Simulation summary

DFT (r2SCAN) gives Hf2TcB2(3 0 1) surface (space group P4/mbm) a surface energy of 3.23 J/m².